Calculated properties

With r2SCAN-D4//ωB97X-D3(BJ), we obtain for the gas-phase dissociative electron attachment e⁻ + ZnMe(NSi2H6) → ZnMe⁻ + NSi2H6 (remark: not checked against measurements) a thermochemical threshold E_th(0 K) of 3.14 eV.